Computed values

Task: estimate the LDA result for the (100) La3Ni2Ge2 surface (Immm) (8.5 Å slab).
Answer: electronic density of states near the Fermi level (within about 0.2 eV) 0.947 states/eV per atom

Task: estimate the HISS result for FeSi2 (P4/mmm).
Answer: electronic density of states near the Fermi level (within about 0.2 eV) 0.235 states/eV per atom and average Fermi velocity 3.426 10⁵ m/s

Q: What does r2SCAN+SOC give for the (110) Ca5Zn4Ge surface (P4/mmm) (10.1 Å slab)?
A: The electronic density of states near the Fermi level (within about 0.2 eV) is 0.675 states/eV per atom.

Q: What does LDA give for the (10-10) Y3CBi surface (P6_3/mmc) (5.8 Å slab)?
A: The electronic density of states near the Fermi level (within about 0.2 eV) is 1.068 states/eV per atom.

Task: estimate the GGA-PBEsol result for the (101) MgV2Rh3 surface (P4/mmm) (10.9 Å slab).
Answer: electronic density of states near the Fermi level (within about 0.2 eV) 0.899 states/eV per atom

Q: What does r2SCAN+SOC give for the (110) surface of Ga2GeBi (I-42d) (10.6 Å film)?
A: The electronic density of states near the Fermi level (within about 0.2 eV) is 0.325 states/eV per atom.

Task: estimate the LDA result for LaCu2P2 (P4/nmm).
Answer: electronic density of states near the Fermi level (within about 0.2 eV) 0.192 states/eV per atom

Q: What does r²SCAN give for Pd6Ge2S (P-62m)?
A: The electronic density of states near the Fermi level (within about 0.2 eV) is 0.351 states/eV per atom.

Q: What does GGA-PBEsol give for ZrIrCu (Cmcm)?
A: The electronic density of states near the Fermi level (within about 0.2 eV) is 0.598 states/eV per atom, the Hill-averaged shear modulus GH is 68.31 GPa, the Hill-averaged Young's modulus is 183.3 GPa, the ν (Hill average) is 0.342, the longitudinal acoustic velocity (polycrystalline average) is 4.870 km/s and the transverse sound velocity vt of the polycrystalline aggregate is 2.387 km/s.

Task: estimate the optPBE-vdW result for the (11-20) surface of BaSrZn2Sn2 (P-3m1) (9.2 Å film).
Answer: electronic density of states near the Fermi level (within about 0.2 eV) 0.214 states/eV per atom

Task: estimate the HSE result for MoRuAl (I4mm).
Answer: electronic density of states near the Fermi level (within about 0.2 eV) 0.394 states/eV per atom and average Fermi velocity 5.560 10⁵ m/s

Task: estimate the r²SCAN result for the (100) Ca3Ga2Ge2 surface (Immm) (10.1 Å slab).
Answer: electronic density of states near the Fermi level (within about 0.2 eV) 0.699 states/eV per atom

Q: What does r2SCAN+D3(BJ) give for a nanosheet of titanium(IV) telluride (P6_3mc) (number of layers: 4)?
A: The electronic density of states near the Fermi level (within about 0.2 eV) is 0.420 states/eV per atom.

Q: What does r²SCAN give for the (010) CoPt6Ni5 surface (Cmmm) (5.7 Å slab)?
A: The electronic density of states near the Fermi level (within about 0.2 eV) is 1.108 states/eV per atom, the spin polarization near the Fermi level is -66.08 % and the maximum spin magnetic moment on a single atom is 2.241 μB.

Task: estimate the optB88-vdW result for Hf2ZrRhAu2Al3 (Amm2).
Answer: electronic density of states near the Fermi level (within about 0.2 eV) 0.483 states/eV per atom

Q: What does SOGGA give for TiSiSb (P4/nmm)?
A: The electronic density of states near the Fermi level (within about 0.2 eV) is 0.463 states/eV per atom.